Calculated properties

According to r²SCAN, MnPtRhTa (I-4m2) has a heat of formation of -0.63 eV per atom.